First-principles data

## HfZrBr8 (P2, #3)
optB88-vdW results
remark: doubtful
electron effective mass: 5.06 m_e